Simulation summary

r2SCAN on r2SCAN+rVV10 geometries run on Si₄₄N₆₂H₂₆ model of a-SiN:H with 20% hydrogen content, one NH3 molecule (remark: not checked against measurements; the glass is a bond-switching model; for the intact gas, which may also react with the glass; in some cells counted from a lower form of the glass) finished: solution energy at the lowest site (from the free gas, negative if bound, median over 5 cells) = -0.52 eV
r2SCAN on r2SCAN+rVV10 geometries run on a-SiCN:H with 21 at.% H (modeled as Si₄₆N₃₂C₂₆H₂₈), one CO molecule (remark: not checked against measurements; the glass is a bond-switching model; for the intact gas, which may also react with the glass; in some cells counted from a lower form of the glass) finished: solution energy at the lowest site (from the free gas, negative if bound, median over 5 cells) = -0.05 eV
r2SCAN+rVV10 run on amorphous phosphosilicate with a 1:8 phosphorus-to-silicon atom ratio (represented by Si₃₂P₄O₇₄), one Kr atom (remark: not checked against measurements; the glass is a bond-switching model) finished: solution energy at the lowest site (from the free gas, negative if bound, median over 5 cells) = -0.26 eV, solution energy at the lowest site with zero-point energy (from the free gas, negative if bound, median over 5 cells) = -0.25 eV
r2SCAN on r2SCAN+rVV10 geometries run on vitreous Si₃N₄, one Ne atom (remark: not checked against measurements; a learned potential made the glass) finished: solution energy at the lowest site (from the free gas, negative if bound, median over 5 cells) = 0.28 eV
PBE0-D3(BJ) on r2SCAN+rVV10 geometries run on densified non-crystalline SiO₂, one He atom (remark: not checked against measurements; the glass is a bond-switching model) finished: solution energy at the lowest site (from the free gas, negative if bound, median over 5 cells) = -0.03 eV
PBE0-D3(BJ) on r2SCAN+rVV10 geometries run on vitreous Al₃O₃N, one H2O molecule (remark: not checked against measurements; a learned potential made the glass; for the intact gas, which may also react with the glass) finished: solution energy at the lowest site (from the free gas, negative if bound, median over 5 cells) = -0.20 eV
r2SCAN+rVV10 run on H-free a-SiO_xC_y with 9 at.% C (cell composition Si₄₂C₁₀O₆₄), one triplet O2 molecule (remark: not checked against measurements; the glass is a bond-switching model; the search can miss sites where the gas takes an electron or reacts) finished: solution energy at the lowest site (from the free gas, negative if bound, median over 5 cells) = -0.30 eV, solution energy at the lowest site with zero-point energy (from the free gas, negative if bound, median over 5 cells) = -0.28 eV
r2SCAN+rVV10 run on vitreous Si₄O₅N₂, one triplet O2 molecule (remark: not checked against measurements; a learned potential made the glass; the search can miss sites where the gas takes an electron or reacts) finished: solution energy at the lowest site (from the free gas, negative if bound, median over 5 cells) = -0.25 eV, solution energy at the lowest site with zero-point energy (from the free gas, negative if bound, median over 5 cells) = -0.22 eV
r2SCAN on r2SCAN+rVV10 geometries run on vitreous HfO₂, one Ne atom (remark: not checked against measurements; a learned potential made the glass; in some cells a structure isn't fully relaxed) finished: solution energy at the lowest site (from the free gas, negative if bound, median over 5 cells) = 0.52 eV
PBE0-D3(BJ) on r2SCAN+rVV10 geometries run on vitreous Al₂SiO₅, one triplet O2 molecule (remark: not checked against measurements; a learned potential made the glass; the search can miss sites where the gas takes an electron or reacts; in some cells counted from a lower form of the glass) finished: solution energy at the lowest site (from the free gas, negative if bound, median over 5 cells) = 0.25 eV
rev-vdW-DF2 on r2SCAN+rVV10 geometries run on OSG (SiCOH) with a Si-CH₂-Si to Si-O-Si ratio of 1:3 (Si₃₂C₁₆O₄₈H₃₂ cell), one Ar atom (remark: not checked against measurements; the glass is a bond-switching model) finished: solution energy at the lowest site (from the free gas, negative if bound, median over 5 cells) = -0.23 eV
r2SCAN on r2SCAN+rVV10 geometries run on Si₂₈B₂₄N₅₄C₈H₁₀ model of amorphous SiBCN with 8 at.% hydrogen, one CO2 molecule (remark: not checked against measurements; the glass is a bond-switching model; for the intact gas, which may also react with the glass) finished: solution energy at the lowest site (from the free gas, negative if bound, median over 5 cells) = -0.20 eV